[GGA-PBEsol] Al3Nb2Pt (R-3m, no. 166): stiffness matrix element C33 = 360.9 GPa, stiffness matrix element C44 = 113.7 GPa, Hill-averaged Poisson ratio = 0.239, polycrystalline longitudinal sound velocity = 6.330 km/s, aggregate shear-wave velocity VS = 3.705 km/s, ΘD (elastic) = 491.0 K
[GGA-PBEsol] SrSn2Se3 (P-3m1): stiffness matrix element C33 = 77.59 GPa, stiffness matrix element C44 = 44.80 GPa, Hill-averaged Poisson ratio = 0.266, polycrystalline longitudinal sound velocity = 4.027 km/s, aggregate shear-wave velocity VS = 2.274 km/s, ΘD (elastic) = 248.3 K
[GGA-PBEsol] CuIr4 (I4/m, no. 87): stiffness matrix element C33 = 524.7 GPa, stiffness matrix element C44 = 212.2 GPa, Hill-averaged Poisson ratio = 0.278
[r²SCAN] Ca2O6PbZr (R3, no. 146): stiffness matrix element C33 = 179.7 GPa, stiffness matrix element C44 = 66.33 GPa, Hill-averaged Poisson ratio = 0.300, polycrystalline longitudinal sound velocity = 6.279 km/s, aggregate shear-wave velocity VS = 3.356 km/s, ΘD (elastic) = 466.8 K
[GGA-PBEsol] TiNb2Mo5 (I4/mmm): stiffness matrix element C33 = 388.8 GPa, stiffness matrix element C44 = 60.53 GPa, Hill-averaged Poisson ratio = 0.346
[GGA-PBEsol] Mg4ScSe5 (I4/mmm, no. 139): stiffness matrix element C33 = 129.1 GPa, stiffness matrix element C44 = 28.76 GPa, Hill-averaged Poisson ratio = 0.251, polycrystalline longitudinal sound velocity = 5.210 km/s, aggregate shear-wave velocity VS = 3.004 km/s, ΘD (elastic) = 364.5 K
[GGA-PBEsol] GeRhZr4 (I422, no. 97): stiffness matrix element C33 = 161.9 GPa, stiffness matrix element C44 = 46.74 GPa, Hill-averaged Poisson ratio = 0.377, polycrystalline longitudinal sound velocity = 4.847 km/s, aggregate shear-wave velocity VS = 2.152 km/s, ΘD (elastic) = 269.9 K
[HSE] CN4Nb8 (P4/mmm, no. 123): stiffness matrix element C33 = 521.4 GPa, stiffness matrix element C44 = 112.8 GPa, Hill-averaged Poisson ratio = 0.286
[GGA-PBEsol] Co3La2Ru (P63/mmc, no. 194): stiffness matrix element C33 = 206.8 GPa, stiffness matrix element C44 = 25.86 GPa, Hill-averaged Poisson ratio = 0.382, polycrystalline longitudinal sound velocity = 4.270 km/s, aggregate shear-wave velocity VS = 1.865 km/s, ΘD (elastic) = 248.8 K
[GGA-PBEsol] C2NbSc (P63/mmc, no. 194): stiffness matrix element C33 = 347.2 GPa, stiffness matrix element C44 = 171.6 GPa, Hill-averaged Poisson ratio = 0.242, polycrystalline longitudinal sound velocity = 8.585 km/s, aggregate shear-wave velocity VS = 5.010 km/s, ΘD (elastic) = 733.2 K
[GGA-PBEsol] CaIr4Si2 (P42/mnm, no. 136): stiffness matrix element C33 = 379.0 GPa, stiffness matrix element C44 = 81.44 GPa, Hill-averaged Poisson ratio = 0.325, polycrystalline longitudinal sound velocity = 5.051 km/s, aggregate shear-wave velocity VS = 2.573 km/s, ΘD (elastic) = 344.1 K
[GGA-PBEsol] Mg3Ni2In2 (R-3m): stiffness matrix element C33 = 112.7 GPa, stiffness matrix element C44 = 31.44 GPa, Hill-averaged Poisson ratio = 0.317, polycrystalline longitudinal sound velocity = 4.542 km/s, aggregate shear-wave velocity VS = 2.350 km/s, ΘD (elastic) = 302.5 K
[GGA-PBEsol] La8Zn (I4/mmm, no. 139): stiffness matrix element C33 = 46.47 GPa, stiffness matrix element C44 = 22.38 GPa, Hill-averaged Poisson ratio = 0.323, polycrystalline longitudinal sound velocity = 2.555 km/s, aggregate shear-wave velocity VS = 1.308 km/s, ΘD (elastic) = 138.6 K
[r²SCAN] PdPt2Sr4 (R-3m, no. 166): stiffness matrix element C33 = 64.86 GPa, stiffness matrix element C44 = 25.99 GPa, Hill-averaged Poisson ratio = 0.303, polycrystalline longitudinal sound velocity = 3.191 km/s, aggregate shear-wave velocity VS = 1.696 km/s, ΘD (elastic) = 185.1 K
[GGA-PBEsol] In5Sc4Ti (P4/mmm, no. 123): stiffness matrix element C33 = 124.2 GPa, stiffness matrix element C44 = 67.74 GPa, largest local spin magnetic moment μ_spin = 0.354 μB, Hill-averaged Poisson ratio = 0.256, polycrystalline longitudinal sound velocity = 4.728 km/s, aggregate shear-wave velocity VS = 2.709 km/s
[GGA-PBEsol] InPt4Sc3 (R-3m, no. 166): stiffness matrix element C33 = 217.7 GPa, stiffness matrix element C44 = 29.72 GPa, Hill-averaged Poisson ratio = 0.389, polycrystalline longitudinal sound velocity = 4.018 km/s, aggregate shear-wave velocity VS = 1.714 km/s, ΘD (elastic) = 223.0 K